PBEsol predicts that rutile-type zirconium dioxide in P42/mnm (+3.6% biaxial strain in the (001) plane, other dimensions held) has an average nearest-neighbor distance ⟨dNN⟩ of 2.123 angstrom, a shortest center-to-vertex distance in the O coordination polyhedron of 2.123 angstrom and a maximum distance from O to its first-shell neighbors of 2.185 angstrom.

r²SCAN+D3(BJ) gives paraelectric antimony sulfoiodide (+2.4% uniaxial strain along [010], other dimensions held) an average nearest-neighbor distance ⟨dNN⟩ of 2.685 angstrom, a shortest center-to-vertex distance in the S coordination polyhedron of 2.469 angstrom and a maximum distance from S to its first-shell neighbors of 2.713 angstrom.

PBEsol gives vanadium(V) oxide in C2/m (on the lattice of Nb2O5) an average nearest-neighbor distance ⟨dNN⟩ of 1.757 angstrom and a V-site bond length averaged over the 6 nearest neighbours of 2.006 angstrom.

LDA predicts that molybdenum phosphide in P-6m2 (-2.4% uniaxial strain along [0001], other dimensions held) has an average nearest-neighbor distance ⟨dNN⟩ of 2.406 angstrom, a shortest center-to-vertex distance in the P coordination polyhedron of 2.406 angstrom and a maximum distance from P to its first-shell neighbors of 2.406 angstrom.

PBE predicts that Ge2HfNiSi2 in F222 (on the lattice of TiNiGe2Si2) has an average nearest-neighbor distance ⟨dNN⟩ of 2.612 angstrom and a Hf-site bond length averaged over the 10 nearest neighbours of 2.702 angstrom.

rev-vdW-DF2 gives cobalt bromide in P-3m1 (on the lattice of FeBr2) an average nearest-neighbor distance ⟨dNN⟩ of 2.567 angstrom and a Co-site bond length averaged over the 6 nearest neighbours of 2.567 angstrom.

PBEsol gives BaO6SrZr2 in Fm-3m (+1.12% shear strain between [110] and [001]) an average nearest-neighbor distance ⟨dNN⟩ of 2.246 angstrom, a shortest center-to-vertex distance in the O coordination polyhedron of 2.076 angstrom and a maximum distance from O to its first-shell neighbors of 2.076 angstrom.

PBE predicts that Mg2Hg3Zn3S8 in P3m1 (+2% biaxial strain in the (0001) plane, other dimensions held) has an average nearest-neighbor distance ⟨dNN⟩ of 2.467 angstrom, a shortest center-to-vertex distance in the Zn coordination polyhedron of 2.367 angstrom and a maximum distance from Zn to its first-shell neighbors of 2.480 angstrom.